r2SCANh run on P2 Si1 Sr1 (P212121, no. 19) finished: ΔHf = -0.84 eV atom⁻¹
r2SCAN+rVV10 run on As1 B1 O3 (P-3, no. 147) finished: ΔHf = -1.84 eV atom⁻¹
r²SCAN run on As1 Ir1 Li1 P1 (P63mc, no. 186) finished: ΔHf = -0.53 eV atom⁻¹
r2SCAN+rVV10 run on Ga2AlP3HCl (C2/m) finished: ΔHf = -0.68 eV atom⁻¹
r²SCAN run on La2 Na1 O6 Os1 (P21/c, no. 14) finished: ΔHf = -2.65 eV atom⁻¹
r²SCAN run on SmTaON2 (Pmn21) finished: ΔHf = -2.21 eV atom⁻¹
r2SCAN+rVV10 run on ordered Cd1.5Zn3.5Cl8 (Pm, no. 6) finished: ΔHf = -1.28 eV atom⁻¹
r2SCAN+U+rVV10 run on RbMoReO7 (Cmc21) finished: ΔHf = -1.98 eV atom⁻¹
optB88-vdW run on Bi1 Cl1 S13 Ti6 (R3, no. 146) finished: ΔHf = -1.27 eV atom⁻¹
r2SCAN+rVV10 run on K2 Mg6 Na1 O12 Rb1 Sn2 (C2/m, no. 12) finished: ΔHf = -2.42 eV atom⁻¹
HSEsol run on ordered MgTe0.875S0.125 (P-43m, no. 215) finished: ΔHf = -1.07 eV atom⁻¹
r²SCAN run on As2 Ba1 Sn1 (C2/c, no. 15) finished: ΔHf = -0.78 eV atom⁻¹
r2SCAN+rVV10 run on Ag5 Bi4 S5 Se4 (I4/mmm, no. 139) finished: ΔHf = -0.27 eV atom⁻¹
r2SCAN+U+rVV10 run on F12 Mg1 V2 (P-3, no. 147) finished: ΔHf = -3.01 eV atom⁻¹
r²SCAN run on Mg6 N16 Ti9 (P2/m, no. 10) finished: ΔHf = -1.57 eV atom⁻¹
r²SCAN run on Fe1 Mn5 (Cmmm, no. 65) finished: ΔHf = 0.04 eV atom⁻¹
r²SCAN run on NaAg3Ta4O12 (R3c) finished: ΔHf = -2.40 eV atom⁻¹
r²SCAN run on Sc3Hf2Hg2B8 (P-3m1) finished: ΔHf = -0.84 eV atom⁻¹
r²SCAN run on Be1 N2 Sn1 (Pna21, no. 33) finished: ΔHf = -0.46 eV atom⁻¹
r²SCAN run on O9 Sc2 Ti3 (C2/c, no. 15) finished: ΔHf = -3.49 eV atom⁻¹
r²SCAN run on La2BN3 (Cmcm) finished: ΔHf = -1.49 eV atom⁻¹
r²SCAN run on Hf1 O4 Sn1 (P2/c, no. 13) finished: ΔHf = -2.81 eV atom⁻¹
r²SCAN run on Cs2 F5 Lu1 (Cmcm, no. 63) finished: ΔHf = -3.66 eV atom⁻¹
r2SCAN+rVV10 run on PdAuBi (P63/mmc) finished: ΔHf = -0.07 eV atom⁻¹